[GGA-PBEsol] VWO₅ in No. 85 (remark: doubtful: it includes the strain energy of another functional's geometry): formation enthalpy = -2.3 eV per atom
[r²SCAN] SrCa₂Al₂As₄ in No. 12: formation enthalpy = -1.1 eV per atom
[rVV10] Mo₂S₂SeTe in No. 156: formation enthalpy = -0.4 eV per atom
[r²SCAN+SOC] RuZn₂Al₆ in No. 189: formation enthalpy = -0.2 eV per atom
[MACE-MPA-0 (machine-learned potential)] ZrNi₂In in No. 194: formation enthalpy = -0.4 eV per atom
[r²SCAN+D3(BJ)+SOC] ZrIrBi in No. 216: formation enthalpy = -0.7 eV per atom
[MACE-MPA-0 (machine-learned potential)] CaHfO3 in R-3: formation enthalpy = -3.5 eV per atom; vs measured: CaHfO3 (Pnma): formation enthalpy = -433 kcal/mol, or -3.755 eV/atom (298 K)
[GGA-PBEsol] In₃BSbPAs₂ in No. 8: formation enthalpy = 0.1 eV per atom